1. CuGeSiP3 in Cm, (010) surface, 7.5 Å film: DFT (LDA) (remark: doubtful: the gap is so narrow that the bands may be crossed or inverted) calculated direct gap E<sub>g</sub>,dir 0.153 eV
2. CoNiCu<sub>4</sub> (010) surface in Cm, no. 8, 6.1 Å film: DFT-HSE06 near-Fermi-level density of states (DOS, window half-width ≈ 0.2 eV) 0.199 states/eV per atom, spin polarization around the Fermi energy 7.05 %, largest atomic spin magnetic moment 2.170 μ_B
3. Ta<sub>2</sub>Se in P4/nmm, no. 129, two-dimensional structure, 2 layers: r²SCAN+D3(BJ) electron work function 3.66 eV
4. Pt4NiCu4 in I4/mmm: DFT-r2SCAN lowest ω<sub>opt</sub>(Γ) (< 0 if imaginary) 72.55 cm^-1
5. Ti<sub>3</sub>Cu<sub>2</sub> (101) surface in I4/mmm, no. 139, 12.0 Å film: HSEsol (remark: doubtful: it includes the strain energy of another functional's geometry) surface energy 2.39 J/m2
6. Ga4AlP3As2 in R3m, In substituting for Ga (site 1 of 4), 1 in 16: DFT-HSE06 (remark: doubtful: it includes the strain energy of another functional's geometry) energy of substitution 0.60 eV
7. Mg<sub>2</sub>YAu (001) surface in Cmcm, no. 63, 12.0 Å film: BEEF-vdW (remark: doubtful: it includes the strain energy of another functional's geometry) surface energy 0.99 J/m2
8. ScAuO3 in Cmmm, neutral Sc vacancy, 30-atom cell, from the pure elements: DFT-HSE06 (remark: doubtful: it includes the strain energy of another functional's geometry) formation energy 13.91 eV
9. MgRh<sub>2</sub>Al in Fm-3m, no. 225: DFT-r2SCAN length of lattice vector a 6.043 angstrom, ρ 7.740 g/cm^3, mean NN distance 2.617 angstrom, average distance between Al and its 8 nearest neighbours 2.617 angstrom
10. Mo2P3As in Cm: DFT-r2SCAN calculated band gap 0.00 eV
11. Mg<sub>2</sub>Al<sub>2</sub>Se<sub>3</sub>Te<sub>2</sub> in P-3m1, no. 164, two-dimensional structure, 2 layers: rVV10 m<sub>e</sub>* 0.28 m_e
12. B<sub>2</sub>Al<sub>3</sub>N<sub>5</sub> in Imm2, no. 44: PET-OMat-S (machine-learned potential) cell volume per atom 8.7 Å³/atom